{"formula": "TiSn3S8", "sg": "R-3m", "case": "Bi substituting for Sn, 1 in 6", "xc": "DFT-PBEsol", "remark": "doubtful", "calculated widest gap in the density of states around EF [eV]": 0.294}
{"formula": "ordered HfSSe0.5Te0.5", "sg": "P3m1", "case": "Lu incorporated on the Hf sublattice (LuHf) (6-fold site), 1 in 8", "xc": "DFT-r2SCAN", "density of states N(E) averaged over approximately EF ± 0.4 eV [states/eV per atom]": 0.196}